Q: What does DFT-r2SCAN give for Pb₂Be₄S₃Se₃ [P3m1]?
A: The formation energy is -0.73 eV/atom.

Q: What does DFT-HSE06 give for Pb2HgO2Cl2 [C2/m]?
A: The calculated band gap is 3.38 eV.

Task: estimate the DFT-r2SCAN result for NbMnRuIr [F-43m] (+0.5% biaxial strain in the (111) plane) (remark: without LO-TO splitting).
Answer: highest zone-center phonon frequency 236 cm-1

Task: estimate the DFT-PBEsol result for Ni4MgSb [C2/m].
Answer: volume 12.8 Å³/atom